RPBE//rev-vdW-DF2 predicts that the reaction Al(C2H5)2(acac)* → Al(C2H5)2* + acac* on Al-terminated RuAl(100) (acac: acetylacetonate) (remark: only an estimate, as no saddle converged) has an activation barrier from the adsorbed reactant of 1.55 eV and an energy of the transition state relative to the gas-phase reactant of 0.80 eV.
rev-vdW-DF2 gives the elementary step cyclo[C(CH2CH3)(SiI2)CHCHCHCH]* → C5H4Et* + SiI2* on IrSi(011) (Si termination, cell axes b < a < c) (remark: this method missed its lab check; a lower path, on which other bonds change too, may exist) an activation barrier from the adsorbed reactant of 1.00 eV.
RPBE//rev-vdW-DF2 gives the reaction CH2C(CH2)N* → CH2CN* + CH2* on Si-terminated CoSi2(111) an activation barrier from the adsorbed reactant of 1.78 eV.
r2SCAN+rVV10//rev-vdW-DF2 gives SiCl3CH3* dissociation to CH3* and SiCl3* on the silicon-terminated hexagonal MoSi2(10-11) surface (remark: the same calculation in rev-vdW-DF2 missed its lab check) an activation barrier from the adsorbed reactant of 2.17 eV and an energy of the transition state relative to the gas-phase reactant of 1.70 eV.
RPBE//rev-vdW-DF2 gives Ta(N(CH3)2)3* → Ta(N(CH3)2)2* + N(CH3)2* on the Si-terminated TaSi2(10-12) surface (remark: the barrier may be too low, as DFT didn't follow the whole path) an activation barrier from the adsorbed reactant of 0.37 eV.
rev-vdW-DF2 predicts that the reaction cyclo[C(CH3)(SiCl3)CHCHCHCH]* → cyclo[C(CH3)(SiCl2)CHCHCHCH]* + Cl* on Si-terminated PtSi(011) (axes b < a < c) (remark: this method missed its lab check) has an activation barrier from the adsorbed reactant of 1.29 eV and an energy of the transition state relative to the gas-phase reactant of -0.53 eV.
RPBE//rev-vdW-DF2 gives the decomposition of chemisorbed or physisorbed CH3CHC to surface-bound CH2CHC and H on Al/Sc-terminated Al3Sc(111) an activation barrier from the adsorbed reactant of 0.94 eV.
r2SCAN+rVV10//rev-vdW-DF2 gives the reaction CH2* → CH* + H* on Co(0001) (remark: the same calculation in rev-vdW-DF2 missed its lab check) an activation barrier from the adsorbed reactant of 0.37 eV.
RPBE//rev-vdW-DF2 gives bond scission in HfCl3* yielding HfCl2* + Cl* on Si-terminated HfSi(210) (axes chosen so that b < c < a) an activation barrier from the adsorbed reactant of 1.06 eV.
RPBE//rev-vdW-DF2 gives the reaction CH2OH* → CH2* + OH* on Si-terminated MnP-type RhSi(011) (axes b < a < c) an activation barrier from the adsorbed reactant of 0.69 eV.
RPBE//rev-vdW-DF2 gives the decomposition of surface-bound CH3CH(C)NCHCNCCH2 to surface-bound CH3CH(C)NCHCNCCH and hydrogen adatom on Ni(111) (remark: close to its periodic image, so may depend on the cell's size) an activation barrier from the adsorbed reactant of 0.57 eV.
rev-vdW-DF2 gives the reaction Si2H6* → SiH3SiH2* + H* on Ir(111) precovered with 3.1 acac per nm² (1.61 nm² cell, acac: acetylacetonate) (remark: this method missed its lab check on clean surfaces' barriers; it may split as it lands; the layer has a lower arrangement that the search missed; the barrier may be too high, as the path starts above the reactants' lowest state; the layer rearranges into a higher form than its reference, and a lower one may exist; the search may have missed a lower arrangement of the layer; the saddle is mainly another motion than the bond's breaking) an activation barrier from the adsorbed reactant of 0.59 eV.
RPBE//rev-vdW-DF2 gives the decomposition of surface-bound CH3NH to surface-bound CH3N and hydrogen adatom on W(110) an activation barrier from the adsorbed reactant of 0.45 eV.
rev-vdW-DF2 predicts that SiCl3OCH(CH3)2(ads) → SiCl2OCH(CH3)2(ads) + Cl(ads) on Si-terminated C54-phase TiSi2(111) (remark: this method missed its lab check) has an activation barrier from the adsorbed reactant of 0.70 eV and an energy of the transition state relative to the gas-phase reactant of 0.12 eV.
rev-vdW-DF2 gives the reaction Al(CH3)2Cl* → Al(CH3)Cl* + CH3* on Al/Rh-terminated RhAl(110) (remark: this method missed its lab check) an activation barrier from the adsorbed reactant of 0.00 eV and an energy of the transition state relative to the gas-phase reactant of -1.62 eV.
RPBE//rev-vdW-DF2 predicts that the reaction (Cp)* → cyclo[CCHCHCHCH]* + H* on Co/Si-terminated CoSi(100) (remark: the barrier may be too low, as DFT didn't follow the whole path) has an activation barrier from the adsorbed reactant of 1.47 eV.
RPBE//rev-vdW-DF2 gives the dissociation of RuO(acac)* into Ru(acac)* and O* on Ru(0001) (acac: acetylacetonate) (remark: the top lies below the separated reactants or products) an activation barrier from the adsorbed reactant of -0.20 eV.
r2SCAN+rVV10//rev-vdW-DF2 predicts that dissociation of adsorbed AlH(CH3)I into Al(CH3)I* and H* on Al-terminated θ-CuAl2(001) (remark: the same calculation in rev-vdW-DF2 missed its lab check) has an activation barrier from the adsorbed reactant of 0.56 eV and an energy of the transition state relative to the gas-phase reactant of -1.51 eV.
RPBE//rev-vdW-DF2 predicts that the formation of Mo(CH3NCH2)(N(CH3)2)3* and H* from Mo(N(CH3)2)4* on the (110) surface of Mo with O preadsorbed at an areal density of 4.6 nm⁻² (surface cell area 1.75 nm²) has an activation barrier from the adsorbed reactant of 0.55 eV, an energy of the transition state relative to the gas-phase reactant of 0.47 eV and an energy of the transition state less that on the clean surface, both relative to the gas of 0.74 eV.
r2SCAN+rVV10//rev-vdW-DF2 predicts that the splitting of surface-bound CCCC into 2 surface-bound C2 fragments on silicon-terminated NbSi2(10-12) (remark: the same calculation in rev-vdW-DF2 missed its lab check) has an activation barrier from the adsorbed reactant of 1.47 eV.
optB88-vdW//rev-vdW-DF2 predicts that dissociation of adsorbed C2H2 into 2 adsorbed CH on Rh(111) at a Zn precoverage of 15.9 nm⁻² (surface cell area 1.01 nm²) (remark: the same calculation in rev-vdW-DF2 missed its lab check on clean surfaces' barriers; the saddle has no imaginary mode on a rigid slab) has an activation barrier from the adsorbed reactant of 2.31 eV, a reverse activation barrier from the separately adsorbed products of 0.32 eV and an energy of the transition state relative to the gas-phase reactant of 1.72 eV.
optB88-vdW//rev-vdW-DF2 gives the reaction Ti(CH3)Cp2* → Ti(CH3)(Cp)* + (Cp)* on Al-terminated Al3Ti(110) (remark: the same calculation in rev-vdW-DF2 missed its lab check; DFT didn't follow the whole path) an activation barrier from the adsorbed reactant of 1.24 eV.
optB88-vdW//rev-vdW-DF2 predicts that the decomposition of chemisorbed or physisorbed CH3CHNCH3 to surface-bound CH3CNCH3 and H on Al/Ir-terminated IrAl(110) (remark: the same calculation in rev-vdW-DF2 missed its lab check) has an activation barrier from the adsorbed reactant of 0.60 eV and an energy of the transition state relative to the gas-phase reactant of -0.84 eV.
rev-vdW-DF2 predicts that the elementary step SiCl2OH* + * → SiCl2* + OH* on Si-terminated Mo3Si(110) (remark: this method missed its lab check) has an activation barrier from the adsorbed reactant of 0.61 eV.